First-principles data

## near-interfacial N-centered dangling bond (back-bond atoms: 2 Si) in a nitrided-SiO₂-on-Si(110) structure, distance from interface 2 into the Si: 0.2 Å
hybrid DFT (HSE06) results
remark: one site in one model; the defect moves or rebonds away from this site; this method failed its lab check
vertical level above valence band of Si (charge +1 to 0): 0.82 eV
relaxation energy after the vertical transition (charge +1 to 0): 0.23 eV
vertical level above valence band of Si (charge 0 to +1): 0.13 eV
relaxation energy after the vertical transition (charge 0 to +1): 0.46 eV
mass-weighted displacement ΔQ between the charge states (+1/0): 2.8 amu^½ Å

## three-coordinated Si defect (2 × Si, 1 × O neighbors) near the interface of Si(001) with a SiO₂/ZrO₂ stack, SiO₂ next to the Si, 0.5 Å above the lower Si(001)/SiO₂ interface, in the Si, interface 4
hybrid DFT (HSE06) results
remark: one site in one model; this method failed its lab check
vertical level above valence band of Si (charge +1 to 0): 0.77 eV
relaxation energy after the vertical transition (charge +1 to 0): 0.52 eV
mass-weighted displacement ΔQ between the charge states (+1/0): 3.3 amu^½ Å

## near-interface Si dangling bond (back bonds: 2 Si, 1 O) in HfSiO₄ on Si(001), in the silicon, 0.7 Å away from interface 1 with HfSiO₄, top (001) face
hybrid DFT (HSE06) results
remark: one site in one model; this method failed its lab check
vertical level above valence band of Si (charge +1 to 0): 0.89 eV
relaxation energy after the vertical transition (charge +1 to 0): 0.52 eV
vertical level above valence band of Si (charge 0 to +1): -0.12 eV
relaxation energy after the vertical transition (charge 0 to +1): 0.48 eV
mass-weighted displacement ΔQ between the charge states (+1/0): 4.3 amu^½ Å

## a Si vacancy near the interface of Si3N4 on Si(001), 3.8 Å into the Si from interface 2, at a site bonded to 4 Si
hybrid DFT (HSE06) results
remark: one site in one model; one charge is only metastable; includes a wider rearrangement of the stack; not converged with the cell's size; this method missed its lab check
vertical level above valence band of Si (charge +1 to 0): 0.16 eV
relaxation energy after the vertical transition (charge +1 to 0): 0.20 eV
mass-weighted displacement ΔQ between the charge states (+1/0): 3.3 amu^½ Å

## Si vacancy near the HfO₂/Si(001) interface, interface 1: upper (001) face of Si next to HfO₂, distance into Si: 3.1 Å, site coordination: 4 Si
hybrid DFT (HSE06) results
remark: one site in one model; a metastable level; this method missed its lab check; includes rebonding
vertical level above valence band of Si (charge -1 to -2): 1.26 eV
relaxation energy after the vertical transition (charge -1 to -2): 0.32 eV
vertical level above valence band of Si (charge -2 to -1): 0.64 eV
relaxation energy after the vertical transition (charge -2 to -1): 0.30 eV
mass-weighted displacement ΔQ between the charge states (-1/-2): 4.1 amu^½ Å